Calculated properties

compound  symmetry  case  functional  result
hexagonal AlB$_{2}$  No. 191  substitutional Zn impurity at the Al site, 1-in-8 replacement  PBEsol  density of states within about 0.4 eV of the Fermi level 0.127 states/eV per atom
tetragonal SnS$_{2}$  No. 137  -  r2SCAN+D3(BJ)  volume 25.9 Å³/atom